Computed values

perovskite SrTiO3 with 1 Zr for Ti in 4 formula units, (001) film at -3% biaxial strain, space group P4, pseudocubic axes a ≤ b by GGA-PBEsol (remark: the same calculation in r2SCAN+rVV10 missed its lab check; for one orientation of the dopants; the cell is polar, so this may be a frozen ferroelectric's response; r2SCAN+rVV10 missed a lab check of how strain shifts anatase's soft mode; omits the quantum motion that keeps real SrTiO3 non-polar) → frequency of the a-polarised soft phonon 135 cm⁻¹, soft TO mode frequency for E ∥ b 135 cm⁻¹, soft phonon frequency for polarization along c 152 cm⁻¹, soft-mode dielectric strength normalised to the sum over all polar phonons (E ∥ a) 0.34, soft-mode fraction of the ionic dielectric constant along b 0.34, c-axis soft-mode contribution normalized to the c-axis ionic dielectric constant 0.39
the 180° domain wall on (11-20) in wurtzite Ga0.750Sc0.250N, the armchair inversion boundary, one random arrangement of 240 sites by r2SCAN+rVV10 → mean bond length d$_{av}$ of Ga away from the domain wall 1.958 Å, mean bond length d$_{av}$ of Sc away from the domain wall 2.068 Å, mean Ga bond length at the domain wall 1.955 Å, mean Sc bond length at the domain wall 2.063 Å